## polar orthorhombic (Pca21) ZrO2 with La on 6.25% of the cation sites and compensating vacancies on 1.56% of the O sites, (111) film at -2% biaxial strain, one quasi-random Zr30La2O63 cell, uniform polarization reversal with oxygen crossing the cation planes, through Pbcm
DFT-LDA results
remark: not checked against measurements
switching barrier: 113.6 meV per formula unit
energy of the reversed state relative to the start, with the dopants left in place: 9.4 meV per formula unit
spontaneous polarization (half the charge switched along c): 65.4 μC/cm²

## TS2 for In–N cleavage in InF2(H2O)-NHIn(OH)2(H2O) (InN cluster model) by F⁻ in water, 3 further explicit waters, etchant at 1 mol/L, a path on which the metal first binds the new group; at this point: In-N breaks
ωB97M-V/SMD//B3LYP-D4 results
In-N Wiberg bond order (bond to the leaving group): 0.10
intrinsic atomic orbital charge on the central In: 1.62 e
intrinsic atomic orbital charge on the leaving N: -1.03 e

## vertically stacked bilayer of PtSSe over HfS2 (PtSSe ordered Se-Pt-S from below) in AbC AbC stacking, sites lettered from the bottom, anions in capitals, strained to a common lattice
HSE06-D3(BJ) on r2SCAN+rVV10 geometries results
remark: not checked against measurements
electrostatic potential step (vacuum above minus below): -820.3 mV

## hydroxylated m-HfO2(-111) slab with 2.3 singly coordinated and 2.3 bridge-bonded OH groups per nm² of surface, surface O atom (bonded to Hf, and to W of the adsorbate; accepting an H bond from O; level with the adsorbate-free surface's top heavy atom) beside the adsorbed product of the step O-H* + W(NtBu)2(NMe2)2 → O-W(NtBu)2(NMe2)* + HNMe2, coverage 0.76 per nm²
PBEsol ΔSCF on r2SCAN+rVV10 geometries results
remark: its lab check passed, but had no case like this; the product may have lower forms
core-level O 1s binding energy (from the vacuum level of the adsorbate-free surface, calibrated to one measured line): 535.44 eV
core-level O 1s binding-energy shift (relative to the substrate's own line): 0.10 eV

## V_Ga near the interface of HfO2 with the (0001) face of GaN, 6.1 Å into the GaN from interface 1, the Ga face, (0001), of GaN against HfO2, at a site bonded to 4 N, Fermi level at the VBM of GaN, against α-Ga
r2SCAN meta-GGA results
remark: one site in one model; a broken-symmetry spin state; not checked against measurements
formation energy (charge +1): 7.37 eV

## θ-Al2O3, H interstitial neighboring Mg replacing Al, charge -1, spin 1/2, on the Al site with 6 O at a mean 1.93 Å, about C1 symmetry, nucleus: Al with 4 O at 1.77 to 1.79 Å and 1 H at 1.99 Å, 1.99 Å from the atom with the most spin
HSE06 hybrid DFT results
remark: this charge is never the stable one; the sign means little, as η is near 1
quadrupole coupling eQVzz/h of ²⁷Al: 5.03 MHz
field-gradient asymmetry η: 0.98

## the reactant complex of the gas-phase ligand exchange SiH3N(CH3)2 + BBr3 → SiH2BrN(CH3)2 + BHBr2, singlet
PW6B95-D3(BJ)//ωB97X-D3(BJ) results
remark: not checked against measurements
enthalpy at 298 K relative to the separated reactants: -107.7 kJ/mol

## CF2 on bare Si(111)-(2×2) featuring adatoms and rest atoms, coverage 0.65 per nm², intact
r2SCAN+rVV10 results
remark: this method missed its lab check; the gap nearly closes, so it's sensitive to the cell and method; at best metastable, as a reacted form is lower in r2SCAN+rVV10
adsorption energy (negative if bound): -1.94 eV

## Al(EtCp)Cl adsorbed on Al/Ru-terminated RuAl(110)
rev-vdW-DF2 results
remark: an adsorbate's ring lies on the surface, and has nearly left its metal; some starts fell apart, so it may be short-lived
net Bader charge on the adsorbate: 0.06 e
work function change on adsorption (one adsorbate per 1.01 nm²): -0.21 eV
highest harmonic wavenumber of the adsorbate: 3078 cm-1

## ZnO(0001) (wurtzite), hydroxylated with 5.6 bridging OH/nm², etch step *Zn + *OH + HF(g) + H2O(g) → *Zn-F + H2O(g) + H2O(g) (HF turning OH into H2O, with H2O as the proton's relay), 1.08 nm² cell
RPBE//r2SCAN+rVV10 results
remark: not checked against measurements; a better way to the gas may need less; a higher saddle may lie on the way; other bonds change too; the polar slab has an unscreened field; the saddle covers only a later part of the step
overall barrier (largest rise from any state to a later one, desorption included): 1.50 eV

## Ru/Si-terminated CsCl-type RuSi(110) precovered with 7.2 Cl per nm², with SiHCl3 adsorbed, 0.97 nm² cell
RPBE//rev-vdW-DF2 results
remark: the same calculation in rev-vdW-DF2 missed its lab check on clean surfaces
adsorption energy (negative if bound): 0.25 eV

## gas-phase reaction between AlF3 and GeH2 yielding the insertion product Al(GeH2F)F2
ωB97X-D3(BJ) results
remark: a species has a lower isomer
Al-F distance (broken bond, in the product): 3.40 Å
Al-F Mayer bond order (broken bond, in the product): 0.03
Al-Ge distance (new bond in the product): 2.45 Å
Al-Ge Mayer bond order (new bond in the product): 0.94
Ge-F distance (new bond in the product): 1.75 Å
Ge-F Mayer bond order (new bond in the product): 0.89